Task: estimate the B2GP-PLYP-D3(BJ)//ωB97X-D3(BJ) result for the reaction MoOBr(g) + e⁻ → MoO⁻(g) + Br(g) (remark: not checked against measurements; a ground state's spin is unsure).
Answer: thermochemical threshold at 0 K 3.15 eV

Task: estimate the LAK + Landauer transport result for the CsCl-type RhAl(110)–N–CsCl-type RhAl(110) junction with 8 N atoms per nm² (stacking from bottom to top, close-packed rows parallel) (remark: the same calculation in r2SCAN missed its lab check on sharp joins of pure metals; an idealized interface).
Answer: resistance–area product (RA) 3.71 fΩ m², mean electron reflection probability 60.0 % and Landauer conductance per unit area 0.1614 ×10¹⁵ S/m²

Q: What does PBEsol give for yttrium-doped Al0.83Sc0.17N, hexagonal BN-like polymorph with planarity enforced, 16.7% cation-site doping (zero stress, one Al32Sc8Y8N48 special quasirandom structure (SQS)) (remark: not checked against measurements)?
A: The relative energy (wurtzite phase = 0) is 109.4 meV per formula unit.

Q: What does rev-vdW-DF2 give for hydrogen adatom on boron-precovered iridium (111) (23.6 × 10¹⁴ B atoms/cm²) (supercell area of 1.61 nm²) (remark: the search may have missed a lower arrangement of the layer)?
A: The d(H_ads–B_surf), shortest is 1.33 angstrom.

Q: What does PBEsol on r2SCAN geometries give for Rh_i in amorphous Ru37Ta37N26 (relaxation started from the biggest holes in the network, averaged over sites) (remark: not checked against measurements; a learned potential made the glass)?
A: The formation energy with μ_Rh = E(bulk Rh) is 0.60 eV.

Task: estimate the ωB97X-D3(BJ) result for gaseous Te(NMe2)(OH) (name: (dimethylamido)(hydroxo)tellurium).
Answer: vibrational zero-point energy 2.628 eV

Task: estimate the transition-state theory with Eckart tunneling on ωB97M-V//ωB97X-D3(BJ) result for the addition MoO2Br2(g) + CH3OH(g) → MoO(CH3O)(OH)Br2(g) (remark: not checked against measurements; may be far slower at low pressure).
Answer: decadic logarithm of the reaction rate constant in cm³ per molecule per second at 100 °C in the high-pressure limit -24.2, decadic logarithm of the reaction rate constant in cm³ per molecule per second at 200 °C in the high-pressure limit -22.3, decadic logarithm of the reaction rate constant in cm³ per molecule per second at 300 °C in the high-pressure limit -20.9 and decadic logarithm of the reaction rate constant in cm³ per molecule per second at 400 °C in the high-pressure limit -19.9

Q: What does rev-vdW-DF2//r2SCAN+rVV10 give for the fluorinated (0001) surface of wurtzite ZnO (initial bridging F coverage 5.6 nm⁻²) at an adsorbed HF coverage of 5.5 nm⁻² (1.08 nm² supercell) (remark: a rebuilt layer, which a real surface needn't reach; the polar slab has an unscreened field)?
A: The ΔE_vac vs. the unmodified surface (referenced to the potential deep in the slab) is -1.07 eV.

Task: estimate the r2SCAN result for an interstitial F atom (F_i) in Ag (silver) [Fm-3m] (most favorable position, F 6-fold coordinated by Ag) (remark: rough, from a coarse k-mesh).
Answer: defect relaxation volume 14.6 Å³

Task: estimate the PBEsol + Boltzmann transport with a constant mean free path result for LaRu2Al2B (lanthanum ruthenium aluminum boride) [P4/mmm] (r2SCAN lattice parameters and atomic positions) (remark: not checked against measurements).
Answer: [ρ(B) − ρ(0)]/ρ(0) (orbital, B ⊥ J, mean of three axes, Bλ = 100 T nm) 1.7 %, [ρ(B) − ρ(0)]/ρ(0) (orbital, B ⊥ J, mean of three axes, Bλ = 1000 T nm) 61 %, longitudinal orbital MR ratio [ρ(B) − ρ(0)]/ρ(0) at Bℓ = 100 T nm, three-axis mean 0.51 % and longitudinal orbital MR ratio [ρ(B) − ρ(0)]/ρ(0) at Bℓ = 1000 T nm, three-axis mean 14 %

Q: What does RPBE//rev-vdW-DF2 give for flake-C10 adsorbed on Rh(211) (flake-C10: two fused rings of six bare carbon atoms) (remark: the same calculation in rev-vdW-DF2 missed its lab check)?
A: The ΔEf [CH4(g)/H2(g) reference] is 19.58 eV.

Q: What does rev-vdW-DF2 on r2SCAN+rVV10 geometries give for the reaction Si-H + CH3OH → Si-OCH3 + H2 of one molecule with one Si-H bond in hydrogenated amorphous silicon carbon nitride (SiCN:H) with 39 at.% H (model composition Si36N22C28H54) (one site selected as typical, initial bond length 1.49 Å, attacked Si linked to 2 H and 2 C, leaving-group H to 1 Si) (remark: barely checked against measurements; the glass is a bond-switching model; probably about 0.2 eV too low, to judge by coupled cluster on molecules)?
A: The transition-state energy relative to the gas-phase molecule and pristine glass is 1.29 eV and the barrier height from the molecule's lowest-energy configuration adjacent to the bond is 1.79 eV.

Q: What does rev-vdW-DF2 give for an acac adlayer on Al/Sc-terminated Al3Sc(111) (2.03 nm² cell, acac: acetylacetonate) (remark: not checked against measurements; the surface itself rearranges)?
A: The Ē_f per adsorbate (θ = 3.4 nm⁻², zero of energy: CH4(g), H2O(g), H2(g)) is 3.36 eV.

Q: What does r2SCAN+rVV10 give for tBuNH2 adsorbed on hydroxylated monoclinic ZrO2(-111), with 4.5 bridging OH per nm² (non-dissociative adsorption, θ = 0.75 nm⁻²)?
A: The Bader net charge on the adsorbed molecule or its fragments is 0.05 e and the VL shift upon adsorption is -0.42 eV.

Task: estimate the r2SCAN on r2SCAN+rVV10 geometries result for a C atom (bonded to O and Co) of intact adsorbed CoCp(CO)2 on hydroxyl-covered monoclinic HfO2(-111) with OH densities of 2.3 nm⁻² (terminal) and 2.3 nm⁻² (bridging) (adsorbed at a surface density of 0.76 × 10¹⁴ per cm²) (remark: a bond of the surface opens).
Answer: C Bader charge (ground state) 0.88 e

Task: estimate the r2SCAN result for an isolated [110] wire in vacuum, 0.47 nm in diameter, of NiSi2 (nickel disilicide) [Fm-3m] (Ni2Si3 per period, 5 atoms in total) (remark: magnetic here, unlike the bulk, perhaps spuriously; its moments gain little, and may vanish with more k-points).
Answer: largest atomic moment, m_max 0.18 μ_B, minimum local magnetic moment (negative if antiparallel to the largest) 0.01 μ_B and net total of the atom-resolved magnetic moments (5-atom cell) 0.34 μ_B

Task: estimate the optB86b-vdW result for a 7-layer stack of WS2 in AbA BcB CaC AbA BcB CaC AbA stacking (sites lettered from the bottom, anions in capitals) (remark: not checked against measurements).
Answer: mean on-site electrostatic potential of layer 2 with respect to that of layer 1 (layers labeled from the bottom) -49.6 mV, mean on-site electrostatic potential of layer 3 with respect to that of layer 2 (layers labeled from the bottom) -57.5 mV, mean on-site electrostatic potential of layer 4 with respect to that of layer 3 (layers labeled from the bottom) -57.7 mV, mean on-site electrostatic potential of layer 5 with respect to that of layer 4 (layers labeled from the bottom) -57.7 mV, mean on-site electrostatic potential of layer 6 with respect to that of layer 5 (layers labeled from the bottom) -57.7 mV and mean on-site electrostatic potential of layer 7 with respect to that of layer 6 (layers labeled from the bottom) -64.2 mV

Q: What does binary-encounter-Bethe (BEB) theory on Hartree-Fock orbitals with an ωB97M-V threshold give for gaseous AcOH (name: acetic acid)?
A: The total electron ionization (EI) cross-section maximum is 7.22 Å².

Q: What does binary-encounter-Bethe (BEB) theory on Hartree-Fock orbitals with an ωB97M-V threshold give for gaseous GaMe2(acac) (name: (acetylacetonato)dimethylgallium) (remark: not checked against measurements)?
A: The electron collisional ionisation rate coefficient in a Maxwellian plasma with kT_e = 2 eV is 4.8e-16 m³/s, the electron collisional ionisation rate coefficient in a Maxwellian plasma with kT_e = 3 eV is 3.7e-15 m³/s, the electron collisional ionisation rate coefficient in a Maxwellian plasma with kT_e = 5 eV is 2.5e-14 m³/s and the electron collisional ionisation rate coefficient in a Maxwellian plasma with kT_e = 10 eV is 1.4e-13 m³/s.

Task: estimate the ωB97X-D3(BJ) result for gaseous RhHCl2 (name: dichlorohydridorhodium) (remark: a ground state's spin is unsure).
Answer: vibrational zero-point energy 0.239 eV

Task: estimate the PBEsol result for polar orthorhombic (Pca21) ZrO2 with Gd on 6.25% of the cation sites, Ti on 3.12% of the cation sites and compensating vacancies on 1.56% of the O sites (stress-free, one quasi-random Zr29Gd2TiO63 cell, single domain, axis 1 the long one and 3 along the polarization as counted from fluorite) (remark: not checked against measurements).
Answer: effective d33,f of a film clamped by its substrate, along c -3.81 pm/V

Task: estimate the LAK on r2SCAN geometries result for an In atom (neighbours O at 2.03, 2.19, 2.24, 2.26, 2.29 and 2.30 Å; nearest metal Zn at 3.21 Å; 2.68 Å from the defect) at interstitial H (charge +1; as a hydroxyl; nearest metals Ga at 2.5 Å, Ga at 2.6 Å, In at 2.6 Å, In at 2.7 Å and In at 2.7 Å) in amorphous InGaZnO4 (cooled at 3 K/ps) (remark: such values missed their lab check, which had only other elements; a learned potential made the glass).
Answer: C_Q(¹¹⁵In) -211 MHz and quadrupole asymmetry parameter η 0.79

Q: What does ωB97M-V//ωB97X-D3(BJ) give for gaseous C8H9 (SMILES C[CH]c1ccccc1) (remark: not checked against measurements)?
A: The first adiabatic ionization energy is 6.73 eV.

Task: estimate the r2SCAN+rVV10 result for (cyclopentadienyl)tris(dimethylamido)hafnium adsorbed on a full inhibitor layer of methanesulfonic acid (bound by MeSO3H → CH3SO3* + ½ H2; 5.4 per nm²), less one molecule per cell, on bare Cu(111) surface (surface cell area 1.48 nm²) (remark: not checked against measurements; the reference layer relaxed to a lower form).
Answer: molecular adsorption energy (negative if bound) -0.86 eV